PBEsol+DMFT at 600 K with no U on the anions predicts that ferric vanadate-II (double counting: following, bands: pbesol, kelvin: 600, wavelength: 633) has a calculated paramagnetic bandgap E$_g$ in the dynamical mean-field theory optics calculation of 2.2 eV, a reflectivity at 633 nm (DMFT) of 18 %, an optical absorption coefficient α at λ = 633 nm (DMFT) of 0.0 per μm, an optical absorption edge of the insulator at α = 5 μm⁻¹ from dynamical mean-field theory of 2.5 eV and a DMFT solar absorptance of an insulating film 200 nm thick of 20 %. Experiment gives FeVO4 (phase I, P-1) a band gap of 2.1 eV.

PBEsol+DMFT at 600 K with no U on the anions predicts that lanthanum ferrite perovskite (Pnma, orthorhombic) (double counting: following, bands: pbesol, kelvin: 600, wavelength: 633) has a calculated paramagnetic bandgap E$_g$ in the dynamical mean-field theory optics calculation of 2.0 eV, a reflectivity at 633 nm (DMFT) of 16 %, an optical absorption coefficient α at λ = 633 nm (DMFT) of 0.1 per μm, an optical absorption edge of the insulator at α = 5 μm⁻¹ from dynamical mean-field theory of 3.2 eV and an α$_{sol}$ (200 nm film, DMFT) of 10.4 %.

r2SCAN+DMFT at 600 K with no U on the anions predicts that Li3Mn2Cl8 (P2/c) (double counting: following, bands: r2scan, kelvin: 600, wavelength: 633) has a calculated paramagnetic bandgap E$_g$ in the dynamical mean-field theory optics calculation of 1.2 eV, a reflectivity at 633 nm (DMFT) of 9 %, an optical absorption coefficient α at λ = 633 nm (DMFT) of 0.3 per μm, an optical absorption edge of the insulator at α = 5 μm⁻¹ from dynamical mean-field theory of 3.0 eV and a DMFT solar absorptance of an insulating film 200 nm thick of 12 %.

PBEsol+DMFT at 600 K with no U on the anions predicts that orthorhombic ferric phosphate (Imma, orthorhombic) (double counting: following, bands: pbesol, kelvin: 600, wavelength: 633) has a calculated paramagnetic bandgap E$_g$ in the dynamical mean-field theory optics calculation of 3.8 eV, a reflectivity at 633 nm (DMFT) of 7 %, an optical absorption coefficient α at λ = 633 nm (DMFT) of 0.0 per μm, an optical absorption edge of the insulator at α = 5 μm⁻¹ from dynamical mean-field theory of 4.6 eV and an α$_{sol}$ (200 nm film, DMFT) of 0.0 %.

PBEsol+DMFT at 600 K with no U on the anions predicts that Bi2FeGaO6 (R3) (double counting: following, bands: pbesol, kelvin: 600, wavelength: 633) has a calculated paramagnetic bandgap E$_g$ in the dynamical mean-field theory optics calculation of 2.4 eV, a reflectivity at 633 nm (DMFT) of 20 %, an optical absorption coefficient α at λ = 633 nm (DMFT) of 0.0 per μm, an optical absorption edge of the insulator at α = 5 μm⁻¹ from dynamical mean-field theory of 3.0 eV and a DMFT solar absorptance of an insulating film 200 nm thick of 8 %.

PBEsol+DMFT at 600 K with no U on the anions predicts that orthorhombic Ba2 Mn2 O5 (Ama2, orthorhombic) (double counting: following, bands: pbesol, kelvin: 600, wavelength: 633) has a calculated paramagnetic bandgap E$_g$ in the dynamical mean-field theory optics calculation of 1.0 eV, a reflectivity at 633 nm (DMFT) of 19 %, an optical absorption coefficient α at λ = 633 nm (DMFT) of 9.3 per μm, an optical absorption edge of the insulator at α = 5 μm⁻¹ from dynamical mean-field theory of 1.4 eV and an α$_{sol}$ (200 nm film, DMFT) of 64.3 %.